Calculated properties

Compound & Space group & Method & Remark & E_f [eV per atom] \\
\hline
KAgO2 & C2/m & AM05 & doubtful: it includes the strain energy of another functional's geometry & -0.6 \\
Zr2PtRu3Si4 & P-4m2 & r²SCAN & - & -0.8 \\